First-principles data

a-InGaZnO<sub>4</sub> cooled at a rate of 270 × 10¹² K/s, O atom (bonded to 1 In, 2 Ga and 1 Zn; 3.81 Å from the defect) at an O vacancy (charge +2; the missing O was bonded to 1 In and 2 Ga; nearest metals Ga at 2.1 Å, In at 2.2 Å, Ga at 2.4 Å, Zn at 3.0 Å and Ga at 3.0 Å); HSE06 on r2SCAN geometries (remark: such values missed their lab check; a learned potential made the glass; includes a lasting rearrangement of the glass); ¹⁷O NMR quadrupolar coupling parameter C_Q: -2.04 MHz